[RPBE] Ge3IrLa (I4mm, no. 107): density of states within about 0.4 eV of the Fermi level = 0.329 states/eV per atom
[PBE+D3(BJ)] TaWMo2Se8 (P-6m2), Sb substituting for Mo, 25% Sb: density of states within about 0.4 eV of the Fermi level = 0.263 states/eV per atom